With CCSD(T)//ωB97X-D3(BJ), we obtain for the dissociative attachment process e + RuHF → H + RuF⁻ in the gas phase (remark: not checked against measurements; a ground state's spin is unsure) a thermochemical threshold energy at 0 K of 1.30 eV.